* AlN, pair made of a carbon atom occupying a nitrogen lattice site and a sulfur atom occupying a nitrogen lattice site, charge +1, spin 1/2, about Cs symmetry, nucleus: Al with 2 N at 1.84 Å, 1 C at 1.94 Å and 1 S at 2.30 Å, 1.94 Å from the atom with the most spin: DD-PBE0 on HSE06 geometries ²⁷Al nuclear quadrupole coupling constant (NQCC) 18.8 MHz, site spin magnetisation (Voronoi-cell integration) 0.037 electrons